DFT results

1. cadmium beryllium telluride (CdBe4Te5) (I-4m2): r²SCAN's bands fitted to HSE06's (with spin-orbit coupling) band gap of the bands used, in HSE06 with spin-orbit coupling 2.21 eV
2. Ga2AgAsSe2 (I-4m2): r²SCAN's bands fitted to HSE06's (with spin-orbit coupling) band gap of the bands used, in HSE06 with spin-orbit coupling 0.84 eV